Q: What does DFT (r2SCAN) give for Pd diffusion along the coincidence interface of Cu(111) with N-terminated TiN(111) (matched at 4:3 surface cells, rotated by 30°, TiN strained by -2.4% and -2.4%) (remark: this method missed its lab check; an idealized interface)?
A: The Pd_Cu–V_Cu pair migration barrier along [-101] is 1.10 eV and the Pd_Cu–V_Cu pair migration barrier along [1-21] is 1.10 eV.